the gas-phase dissociation TaCl5(AsH3) → TaCl5 + AsH3 by CCSD(T)//ωB97X-D3(BJ) (remark: not checked against measurements) → BDE at 0 K 0.48 eV
clean Rh(111) surface, N atom (bonded to 2 C and Al, and to Rh of the surface; one of 3 alike) of intact adsorbed Al(NMe2)3, adsorbed at a surface density of 1.01 × 10¹⁴ per cm² by RPBE ΔSCF on r²SCAN+rVV10 geometries (remark: not checked against measurements) → core-level N 1s binding-energy shift (relative to N bonded to 2 C and Al in gaseous Al(NMe2)3, after adding the adsorbate-free surface's work function) 0.21 eV
amorphous In-Ga-Zn oxide (In:Ga:Zn = 1:2:1), O atom (neighbours Ga at 1.89 Å (which has 4 O), Ga at 1.93 Å (4 O), Zn at 2.04 Å (4 O), Zn at 2.12 Å (4 O); 2.56 Å from the defect) at an O vacancy holding one H (charge +1; as H on metal; the missing O was bonded to 2 Ga and 1 Zn; nearest metals Ga at 1.7 Å, Zn at 2.2 Å, Ga at 2.9 Å, Ga at 3.0 Å and Zn at 3.3 Å) by HSE06 on r²SCAN geometries (remark: such values missed their lab check; a learned potential made the glass; includes a lasting rearrangement of the glass; the sign means little, as η is near 1) → ¹⁷O quadrupolar coupling constant C_Q 3.27 MHz, EFG asymmetry parameter η 0.89
Hf₀.₅Zr₀.₅O₂:Eu (12.5 cat%) in the monoclinic P21/c phase with compensating V_O on 3.12% of sites, fully relaxed Hf₁₄Zr₁₄Eu₄O₆₂ supercell, one special quasi-random structure by DFT (LDA) (remark: not checked against measurements) → energy relative to the polar orthorhombic Pca2_1 phase -11.7 meV per formula unit
amorphous In-Zn oxide (In:Zn = 2:1), random O atom, defect-free by LAK with a full core hole on r²SCAN geometries (remark: such values missed their lab check; a learned potential made the glass) → 64-site average of the O K-shell photoabsorption threshold Eth (0.25 Mb crossing, 1 eV smearing, calibrated to the experimental ZnO peak position) 531.51 eV, onset energy E_onset of the O K absorption edge at 0.25 Mb (smallest of 64 site values, 1 eV broadening, calibrated against the measured ZnO peak) 530.71 eV, maximum O K-edge absorption onset over 64 sites (cross-section threshold 0.25 Mb, 1 eV broadening, calibrated to the measured ZnO peak) 532.61 eV, 1σ dispersion in the onset position of the oxygen K absorption edge over 64 sites 0.33 eV, onset energy of oxygen K-shell absorption (0.25 Mb crossing, 1 eV spectral broadening, calibrated with the measured ZnO peak, average of the 4 atoms with bonds to 2 In and 1 Zn) 531.03 eV, onset energy of oxygen K-shell absorption (0.25 Mb crossing, 1 eV spectral broadening, calibrated with the measured ZnO peak, average of the 9 atoms with bonds to 2 In and 2 Zn) 531.59 eV
amorphous In-Ga-O with In:Ga = 3:1, O atom (bonded to 2 In and 1 Ga; 3.91 Å from the defect) at an O vacancy (charge 0; the missing O was bonded to 2 In and 1 Ga; nearest metals In at 1.6 Å, Ga at 1.6 Å, In at 2.3 Å, In at 3.2 Å and Ga at 3.5 Å) by LAK on r²SCAN geometries (remark: such values missed their lab check; a learned potential made the glass) → ¹⁷O quadrupolar coupling constant C_Q 5.36 MHz
4H-carborundum, hydrogen-boron pair (Hᵢ–B_C), C(k) site, total magnetization 1 μ_B (q = -1) and 0 μ_B (q = -2) by DD-r²SCAN + one-dimensional multiphonon theory with HSE06 coupling (remark: one charge is never the lowest (negative U); the pair isn't bound at some charges; one vibration describes it poorly; such values missed their lab check badly, and real capture can be far faster) → direct non-radiative multiphonon capture cross-section for electrons at 300 K, defect initially in charge state -1 6e-18 cm²
F atom transfer from adsorbed Al(CH₃)₂F to the Al-terminated NiAl(100) surface, leaving Al(CH₃)₂* by r²SCAN+rVV10//rev-vdW-DF2 (remark: this method puts whole depositions too far uphill) → reaction energy with each species adsorbed separately -0.27 eV
oxidative addition Ru(PF₃)₄(g) + HCl(g) → RuHCl(PF₃)₄(g) by ωB97M-V//ωB97X-D3(BJ) → Eckart tunneling correction factor for the highest transition state at 100 °C 1, Eckart tunneling correction factor for the highest transition state at 200 °C 1, Eckart tunneling correction factor for the highest transition state at 300 °C 1, Eckart tunneling correction factor for the highest transition state at 400 °C 1
gaseous GeHFCl2, name: dichlorofluorogermane by binary-encounter-Bethe (BEB) theory on G0W0 levels//ωB97X-D3(BJ) (remark: this method missed its lab check) → peak electron-impact TICS 10.6 Å²
MoO₂I₂* → MoOI₂* + O* on Mo(321) with 10.8 × 10¹⁴ O atoms/cm² present beforehand, in-plane cell area 1.11 nm² by harmonic transition-state theory on RPBE//rev-vdW-DF2 (remark: the layer rearranges into a higher form than its reference, and a lower one may exist; it may split as it lands; the barrier may be far too high, as the path may not begin at the reactant's lowest pose; the saddle has no imaginary mode on a rigid slab; may be too fast, as any rise to the separated fragments isn't counted) → log10 kf(200 °C) in s⁻¹ 6.5, log10 kf(300 °C) in s⁻¹ 7.7, log10 kf(400 °C) in s⁻¹ 8.5
N dangling bond (two Si back-bonds) carrying added H in the interface region of Si₃N₄ on polar Al₀.₂₅Ga₀.₇₅N, 5.4 Å on the a-Si₃N₄ side of interface 1, Al₀.₂₅Ga₀.₇₅N(0001) metal face by DFT-r2SCAN (remark: one site in one model; a lower structure may be missing; a form with H as a separate proton is probably lower; not checked against measurements) → binding energy of H relative to an interstitial H 5.7 Å into the amorphous Si₃N₄, EF at the valence-band maximum of Al₀.₂₅Ga₀.₇₅N (positive = bound) 0.27 eV
crystalline InAlP₂ (P-4m2) with 3.4×10²⁰ cm⁻³ of Mg impurities at 3.12% In-site occupancy, ordered alloy, periodic dopants (q = 0, site sym. -42m), undoped r2SCAN cell by DFT-r2SCAN (remark: not checked against measurements) → mean nearest-neighbour distance of magnesium 2.509 Å, deviation of the magnesium position from the ideal site 0.00 Å, mean undoped-host bond length at the substitution site 2.538 Å
O diffusion into the Pd(111) surface, initial state: most stable surface site, final state: most stable subsurface site down to 2.15 Å, moving atom: the most weakly adsorbed of 3 O per cell (5.0 nm⁻²), others remain adsorbed by RPBE on rescaled rev-vdW-DF2 geometries (remark: not checked against measurements) → overall energy barrier without zero-point correction 1.03 eV
clean AlN(10-10), surface N atom (bonded to 3 Al, and to Hf of the adsorbate; 0.2 Å above the adsorbate-free surface's top heavy atom) beside adsorbed HfCp(NMe2)3 (with a ligand detached from its metal), adsorbed at a surface density of 0.59 × 10¹⁴ per cm² by r²SCAN+rVV10 (remark: partly dissociated, with a bond stretched by over 18%; at best metastable, as a reacted form is lower) → N-Al bond length (min) 1.91 Å, max. N-Al bond distance 1.94 Å, d(N–Hf_ads) 2.18 Å
gas-phase reaction MgCp(OMe) → MgCp + OMe by a collision-limit estimate on r²SCAN-D4//PBE0-D3(BJ) (remark: not checked against measurements) → log10 of an upper bound on the high-pressure rate constant in s⁻¹ at 200 °C -22.9, log10 of an upper bound on the high-pressure rate constant in s⁻¹ at 300 °C -15.7, log10 of an upper bound on the high-pressure rate constant in s⁻¹ at 400 °C -10.7
otherwise clean GaN(11-20) surface, reaction N2H4(g) + H* → N2H3* + H2(g) (exchange with a surface group; the molecule's H atom bonds to the surface group's H atom, and the rest of the molecule stays on the surface) at a surface Ga atom, in-plane supercell area of 1.14 nm² by r²SCAN+rVV10 (remark: its k-points omit Γ, so the gap may be too wide) → slab HOMO energy vs. vacuum before reaction -5.73 eV, energy of the slab's lowest unoccupied state relative to the vacuum level before reaction -3.07 eV, top of the slab's occupied states referenced to vacuum after the step once any gaseous product has left -5.59 eV
the reaction Hf(HI)(NH)I3* → Hf(NH)I3* + HI* on Hf/N-terminated HfN(100) by optB88-vdW//rev-vdW-DF2 (remark: the same calculation in rev-vdW-DF2 missed its lab check; freeing the products takes more than this barrier; a reactant or product has no intact minimum) → Ea from the adsorbed reactant 0.19 eV
diamond cubic elemental silicon, lithium-platinum pair (Liᵢ–Pt_Si), q = 0, S = 1/2, approximately C1 symmetry by PBEsol on HSE06 geometries (remark: the ground state is unsure) → combined contribution of all lithium atoms to the net spin magnetisation 0.01 electrons, combined contribution of all platinum atoms to the net spin magnetisation 0.18 electrons, combined contribution of all silicon atoms to the net spin magnetisation 0.81 electrons
CH3N(CH)CH2CH2N(CH3)CH3 adsorbed on Al-terminated Ni2Al3(10-11) by r²SCAN+rVV10//rev-vdW-DF2 (remark: the same calculation in rev-vdW-DF2 missed its lab check) → ΔEf (vs. CH₄(g), NH₃(g), H₂(g)) 5.26 eV
wurtzite GaN with Be on 25% of the cation sites and Ge on 25% of the cation sites, stress-free, one quasi-random Ga24Be12Ge12N48 cell, single domain by DFT-r2SCAN (remark: not checked against measurements) → piezoelectric tensor component e33 0.45 C/m², piezoelectric tensor component e31 -0.22 C/m², piezoelectric tensor component e15 -0.14 C/m², thin-film piezoelectric stress constant e31,f (clamped) -0.32 C/m²
ZnO (space group P63mc), Al on Zn's site at the threading edge (a-type) dislocation, Burgers vector 1/3⟨11-20⟩, line along [0001], glide plane (1-100), core structure: 8 ring, one defect per 10.4 Å of line by DFT-r2SCAN → dNN(Al), bulk, q = +1 1.79 Å, Löwdin partial charge of Al in the bulk for the +1 charge state 1.10 e
amorphous In-Zn oxide (In:Zn = 5:1), O atom (bonded to 2 In and 2 Zn; 3.02 Å from the defect) at interstitial H (charge -1; as H on metal; nearest metals In at 1.8 Å, Zn at 1.9 Å, In at 2.8 Å, Zn at 2.9 Å and In at 2.9 Å) by LAK on r²SCAN geometries (remark: such values missed their lab check; a learned potential made the glass; usually not the lowest form at this charge) → ¹⁷O quadrupolar coupling constant C_Q -2.32 MHz
amorphous In-Ga-Zn oxide (In:Ga:Zn = 2:1:2), Zn atom (with a share of the trapped electrons; neighbours O at 1.97, 2.03 and 2.11 Å; nearest metal In at 2.71 Å; 2.46 Å from the defect) at an O vacancy holding one H (charge -1; as H on metal; the missing O was bonded to 1 Ga and 3 Zn; nearest metals Zn at 1.7 Å, Ga at 2.1 Å, Zn at 2.5 Å, Zn at 2.8 Å and In at 2.8 Å) by DFT-r2SCAN (remark: such values missed their lab check; a learned potential made the glass; it may ionize in a larger cell; metals trap two of the electrons, and in HSE06 such forms are almost never as stable as charge +1) → ⁶⁷Zn NMR quadrupolar coupling parameter C_Q 34.0 MHz, EFG asymmetry parameter η 0.36
F_N near the Si₃N₄/GaN heterointerface on the polar faces, 1.2 Å deep in GaN, interface 1, Ga-face (0001) GaN/Si₃N₄ by DFT-r2SCAN (remark: one site in one model; shallow levels aren't counted) → stable defect charge at EF − EV = 0, with EV that of GaN 2 e, stable charge state for the Fermi level at the GaN conduction band minimum 0.00 e
the reaction CH3C(CH3)NCCH2* → CH3CCH3* + CH2CN* on Al/Cu-terminated η2-CuAl(001) (axes b < c < a) by harmonic transition-state theory on RPBE//rev-vdW-DF2 → log10 kf(200 °C) in s⁻¹ 0.9, log10 kf(300 °C) in s⁻¹ 3.0, log10 kf(400 °C) in s⁻¹ 4.5, log10 of the reverse rate constant in s⁻¹ at 300 °C, per site at unit coverages 0.1
interstitial La in amorphous Ta₃₉Al₁₄N₄₇, relaxed from the largest voids, site-averaged by DFT-r2SCAN (remark: a learned potential made the glass) → net Bader charge on La at the saddle point of the lowest-barrier jump 1.64 e, La Bader volume in the transition state for the lowest-barrier migration hop 19.2 Å^3, La magnetic moment at the saddle point of the easiest hop 0 μB, dNN(La) at the saddle point of the lowest-barrier hop 2.37 Å
amorphous In-Ga-Zn oxide (In:Ga:Zn = 1:4:1), Ga atom (neighbours O at 1.87, 1.89, 1.98 and 2.30 Å; nearest metal Ga at 3.13 Å; 1.72 Å from the defect) with the most spin in its sphere at an O vacancy (charge +1; the missing O was bonded to 2 Ga and 1 Zn; nearest metals Ga at 1.7 Å, Ga at 2.5 Å, Zn at 2.6 Å, Ga at 2.9 Å and Ga at 3.5 Å) by HSE06 on r²SCAN geometries (remark: not checked against measurements; a learned potential made the glass; it may ionize in a larger cell; this method's Ga and In couplings were 30 to 70% too small in two measured radicals; the isotropic part lacks core polarization; this form is never the stable one in HSE06) → isotropic hyperfine coupling a_iso of gallium-69 3511 MHz, principal ⁶⁹Ga hyperfine coupling constant of smallest magnitude 3446 MHz, ⁶⁹Ga HFC tensor principal value of intermediate magnitude 3447 MHz, largest-magnitude ⁶⁹Ga A-tensor principal component 3638 MHz
zircon-type hafnium(IV) silicate, copper-on-silicon substitution (Cu_Si) by DD-RSH-CAM (remark: this method missed its lab check) → most positive stable charge state 1 e, q_min (lowest stable charge state) -3 e
charge-compensated K-doped tetragonal Hf₀.₅Zr₀.₅O₂ (P42/nmc) with K on 6.25% of cation sites and vacancies on 4.69% of O sites, fully relaxed Hf₁₅Zr₁₅K₂O₆₁ supercell, one special quasi-random structure by r²SCAN+rVV10 (remark: the tetragonal cell is distorted, and is tetragonal only on average) → ρ 7.847 g/cm3, effective polar phonon frequency 251 1/cm
single TiOBr₂ sheet adopting the NbOI₂ crystal structure, structural relaxation initialized in a polar state by HSE06 on r²SCAN+rVV10 geometries (remark: not checked against measurements) → zone-center VBM energy with the top-side vacuum level set to zero -7.543 eV, conduction band edge at Γ with respect to the vacuum level above the slab -4.940 eV
ordered Hf₀.₅Zr₀.₅O₂ (space group Pc), tantalum-on-hafnium substitution (Ta_Hf), total magnetic moment 1 μB for q = -2 and 0 μB for q = -3 by DFT-r2SCAN (remark: one charge is never the lowest (negative U); a lower electronic state was found; the host also self-traps holes; such values missed their lab check) → free-to-bound emission linewidth at 0 K (hole capture in charge state -3) 0.38 eV